## Al$_{3}$O$_{5}$H (P1)
DFT (r2SCAN) results
total magnetic moment per atom: 0.00 μB per atom

## Hf$_{2}$Te$_{3}$ (P3m1)
r2SCAN+D4 results
total magnetic moment per atom: 0.04 μB per atom

## KCo2O4 (Pmmn)
r2SCAN+U results
total magnetic moment per atom: 0.00 μB per atom

## RuFeSi$_{2}$ (Fm-3m)
DFT (r2SCAN) results
total magnetic moment per atom: 0.00 μB per atom